Simulation summary

| Formula | Space group | Functional | Result |
|---|---|---|---|
| Mn12Dy2P7 | P-6, no. 174 | DFT (r2SCAN) | DOS(EF) 0.53 per eV per atom |
| Zn3Pd2Zr | P6/mmm, no. 191 | DFT (r2SCAN) | N_4d(EF) of Zr in states/(eV·Zr atom) 1.78; N_4d(EF) of Pd in states/(eV·Pd atom) 0.21; N_3d(EF) of Zn in states/(eV·Zn atom) 0.013 |
| MgMn2Te4 | Fd-3m | r2SCAN+rVV10 | shear modulus 10.1 GPa; tensile modulus 28.3 GPa; Poisson's ratio 0.40; ρ 5.34 g/cm³; bulk modulus B 47.5 GPa; universal anisotropy factor AU 2.9 |
| NiFeTi2 | P4/mmm, no. 123 | DFT (r2SCAN) | interband ε2 averaged over 800–2500 nm 21 |
| HgC3NH4Cl2 | P-1, no. 2 | r2SCAN+rVV10 | elastic stiffness constant C11 26.1 GPa; elastic stiffness constant C12 7.3 GPa; elastic stiffness constant C13 5.7 GPa; elastic stiffness constant C22 22.1 GPa; elastic stiffness constant C23 14.5 GPa; elastic stiffness constant C33 31.9 GPa |
| Pu2O(PO4)2 | Cmce | DFT (r2SCAN) | computed E_gap with SO coupling 1.12 eV |
| Mn2Zn5 | C2/c | DFT (r2SCAN) | DOS(EF) 0.39 per eV per atom |
| Al7AgCa2 | P4mm, no. 99 | DFT (r2SCAN) | interband part of Im ε(ω) at a photon energy of 0.5 eV 34; interband part of Im ε(ω) at a photon energy of 0.75 eV 37; interband part of Im ε(ω) at a photon energy of 1 eV 34; interband part of Im ε(ω) at a photon energy of 1.25 eV 22; interband part of Im ε(ω) at a photon energy of 1.5 eV 25; interband part of Im ε(ω) at a photon energy of 2 eV 34 |
| Fe4O5F3 | P1, no. 1 | r2SCAN+U | atomic volume 10.8 Å3/atom |
| VSn2NaBr8 | P2/m, no. 10 | r2SCAN+U+rVV10 | formation energy per atom -1.01 eV per atom |
| PtRu3La2Ge4 | P-4m2, no. 115 | DFT (r2SCAN) | shear modulus 72.4 GPa; tensile modulus 182 GPa; Poisson's ratio 0.26; ρ 9.37 g/cm³; bulk modulus B 124 GPa; universal anisotropy factor AU 0.20 |
| barium metavanadate | C2/m, no. 12 | r2SCAN shifted to the HSE06 gap | refractive index n along [010] at λ = 589 nm 1.92; n(589 nm) at 10° from c 1.97; 589 nm refractive index along an indicatrix axis inclined at 23° to a 2.07 |
| NiMg2SbO6 | P21/m, no. 11 | r2SCAN+U | m(Ni) 1.11 Bohr magnetons |
| LaScAu4 | P4/mmm | DFT (r2SCAN) | absolute value of eQV_zz/h at the scandium nucleus 4.42 MHz; maximum scandium nuclear quadrupole resonance (NQR) frequency 0.948 MHz |
| GaNbTaC | P-6m2, no. 187 | DFT (r2SCAN) | N_5d(EF) of Ta in states/(eV·Ta atom) 0.62; N_4d(EF) of Nb in states/(eV·Nb atom) 0.73; N_4s(EF) of Ga in states/(eV·Ga atom) 0.004; N_4p(EF) of Ga in states/(eV·Ga atom) 0.13; N_2p(EF) of C in states/(eV·C atom) 0.063 |
| NbTi3Sb | P-1, no. 2 | DFT (r2SCAN) | ωp 1.66 eV; rms electron group velocity at EF 1.68 ×10⁵ m/s; ρ0 × λ 33.1 ×10⁻¹⁶ Ω m²; lowest plasma frequency ωp 1.47 eV; ωp,max 1.95 eV; best-axis ρλ 26.0 ×10⁻¹⁶ Ω m² |